Simulation summary

optB88-vdW on rev-vdW-DF2 geometries predicts that an ordered monolayer of the phosphonic acid C8H19O3P (R-PO(OH)2 → RPO3H* + H*, R = octyl, H* on a surface anion) on bare α-Al2O3(1-102) (remark: this kind of calculation missed its lab check; at one density or more, protons moved, so the layer isn't quite the equation's product) has a most favorable packing density by energy per molecule (2.74 or 4.11) of 4.11 molecules/nm².